formula	symmetry	functional	result
Y2CoGe4 (yttrium cobalt germanide)	Amm2	DFT (r2SCAN)	resistivity times mean free path along worst axis 43.6 ×10⁻¹⁶ Ω m²
YB	Pnma	DFT (r2SCAN)	resistivity times mean free path along worst axis 152 ×10⁻¹⁶ Ω m²
Y-Ta-Rh compound YTaRh2	P4/mmm	DFT (r2SCAN)	resistivity times mean free path along worst axis 27.2 ×10⁻¹⁶ Ω m²
La-Au-Zn compound La3AuZn3	Imm2	DFT (r2SCAN)	resistivity times mean free path along worst axis 28.6 ×10⁻¹⁶ Ω m²
Ni-Zn-Al compound Ni3Zn2Al	P-3m1	DFT (r2SCAN)	resistivity times mean free path along worst axis 7.69 ×10⁻¹⁶ Ω m²
Ba-Sr-Zn compound Ba5SrZn6	Cmmm	DFT (r2SCAN)	resistivity times mean free path along worst axis 20.2 ×10⁻¹⁶ Ω m²
Y-Pt-Ag compound Y5PtAg4	P4/mmm	DFT (r2SCAN)	resistivity times mean free path along worst axis 15.5 ×10⁻¹⁶ Ω m²
La3NiAg	C2/m	DFT (r2SCAN)	resistivity times mean free path along worst axis 31.1 ×10⁻¹⁶ Ω m²
Y-Ag-Zn compound Y3Ag2Zn9	Immm	DFT (r2SCAN)	resistivity times mean free path along worst axis 23.5 ×10⁻¹⁶ Ω m²
Sr-Pd-Bi compound Sr3Pd4Bi4	Immm	r2SCAN+rVV10	resistivity times mean free path along worst axis 33.7 ×10⁻¹⁶ Ω m²
Ca2LaY	P4mm	DFT (r2SCAN)	resistivity times mean free path along worst axis 90.6 ×10⁻¹⁶ Ω m²; spin polarisation of current -15 %
Mg-In-Bi compound MgIn2Bi	P4/mmm	r2SCAN+rVV10	resistivity times mean free path along worst axis 11.2 ×10⁻¹⁶ Ω m²
La-Au compound LaAu2	I41/amd	DFT (r2SCAN)	resistivity times mean free path along worst axis 23.0 ×10⁻¹⁶ Ω m²
Y3Mg2RhIr2Sn	Amm2	DFT (r2SCAN)	resistivity times mean free path along worst axis 36.7 ×10⁻¹⁶ Ω m²
SrLa3Al8	P3m1	DFT (r2SCAN)	resistivity times mean free path along worst axis 22.1 ×10⁻¹⁶ Ω m²
ScIn2Al	P4/mmm	DFT (r2SCAN)	resistivity times mean free path along worst axis 13.7 ×10⁻¹⁶ Ω m²
Sc4AsS4	I4/m	DFT (r2SCAN)	resistivity times mean free path along worst axis 31.7 ×10⁻¹⁶ Ω m²
In3SbSe2	I4/mmm	r2SCAN+rVV10	resistivity times mean free path along worst axis 27.7 ×10⁻¹⁶ Ω m²
Pd-Bi compound Pd5Bi4	C2/m	DFT (r2SCAN)	resistivity times mean free path along worst axis 20.5 ×10⁻¹⁶ Ω m²
La8ScMg2	C2/m	DFT (r2SCAN)	resistivity times mean free path along worst axis 29.7 ×10⁻¹⁶ Ω m²; spin polarisation of current -5 %
Ti-W-Co compound Ti2WCo	P4/mmm	DFT (r2SCAN)	resistivity times mean free path along worst axis 20.5 ×10⁻¹⁶ Ω m²
ScAgGe (scandium silver germanide)	P-62m	DFT (r2SCAN)	resistivity times mean free path along worst axis 161 ×10⁻¹⁶ Ω m²
Nb-Rh-Ir compound Nb14RhIr	Cmmm	DFT (r2SCAN)	resistivity times mean free path along worst axis 11.0 ×10⁻¹⁶ Ω m²
Mo-Pd compound MoPd3	Pmmn	DFT (r2SCAN)	resistivity times mean free path along worst axis 31.6 ×10⁻¹⁶ Ω m²